{"formula": "W(110) (clean surface)", "case": "surface W atom (bonded to H and 10 W; level with the adsorbate-free surface's top heavy atom) beside intact adsorbed acetone, at a coverage of 0.88/nm²", "xc": "PBEsol ΔSCF on r²SCAN+rVV10 geometries", "remark": "its lab check passed, but had no case like this", "core-level W 4f7/2 binding energy (from the Fermi level, calibrated to one measured line) [eV]": 31.18, "core-level W 4f7/2 binding-energy shift (relative to the substrate's own line) [eV]": -0.21}